Calculated properties

MgCoZn12 in C2/m, neutral Co-on-Zn antisite (site 2 of 4), 28-atom cell, from the pure elements / OFR2 (remark: doubtful: it includes the strain energy of another functional's geometry) / defect formation energy: -0.14 eV
Co2NiCuAl4 in Pmm2 / optB86b-vdW / density of states within about 0.4 eV of the Fermi level: 0.415 states/eV per atom
Nb4ZnAlC2 in P-6m2, neutral Zn-on-C antisite, 32-atom cell / DFT (PBEsol) / density of states within about 0.4 eV of the Fermi level: 0.461 states/eV per atom
Ga2 In1 Sn1 (100) surface in P4/nmm, 4.9 Å slab / DFT (PBEsol) / mean distance to the nearest neighbour: 2.878 Å / distance between the film's outermost nuclei: 3.103 Å / shortest distance between two atoms: 2.750 Å
Ca2Pd2Cu in Fdd2, (100) surface, 9.6 Å film / DFT (PBEsol) / density of states within about 0.2 eV of the Fermi level: 0.371 states/eV per atom
C6 Mo1 Nb2 Ta9 in P3m1, large pair separation / r2SCAN meta-GGA / lattice constant a: 6.218 Å / lattice constant c: 14.77 Å / shortest distance between the two Mo atoms: 4.927 Å
ordered Nb0.75Ta0.25W1.5Mo0.5 in Immm / r2SCAN+SOC / energy of formation: -0.07 eV/atom
NbO in Pm-3m, Li substituting for Nb, 8.33% Li / MN12-L / density of states within about 0.4 eV of the Fermi level: 0.328 states/eV per atom
ordered Ge2.5Si1.5C3 in Cm / DFT-LDA / density of states within about 0.4 eV of the Fermi level: 0.103 states/eV per atom
FeC6Sn2N6 in P-3, sheet, 2 layers / rVV10 / calculated band gap: 3.33 eV
Ru6 Si1 V5 (010) surface in Cmmm, 12.7 Å slab / N12 / work function: 4.40 eV
Sb2 Sn2 Te5 in P-3m1, germanium substitutional on antimony (Ge_Sb), substitution level 1/8 / HSE06 hybrid DFT (remark: doubtful: it includes the strain energy of another functional's geometry) / substitution energy: 0.29 eV
Cu5Si (pentacopper silicide) in P-62m, neutral missing silicon atom (v_Si), simulation box of 36 atoms / r2SCAN meta-GGA / mean outward shift of the defect site's first shell of neighbours: -0.015 Å / largest shift of a host atom: 0.027 Å
Hf3 N4 Sr1 in P6_3/mmc, phosphorus substitutional on nitrogen (P_N) (6-fold site), substitution level 1/24 / r2SCAN meta-GGA / substitution energy: 2.88 eV
Al1 Cu4 Ti3 in Pmm2, iron substitutional on copper (Fe_Cu) (site 3 of 3), substitution level 1/16 / DFT (PBEsol) / substitution energy: 0.27 eV
B6 Ba2 O12 Pb1 in R-3, rubidium substitutional on barium (Rb_Ba), substitution level 1/4 / r2SCAN meta-GGA / lattice constant a: 7.259 Å / lattice constant c: 18.25 Å / mean distance from the doped site to its 6 nearest neighbours: 2.986 Å / change in volume per atom: -1.450 %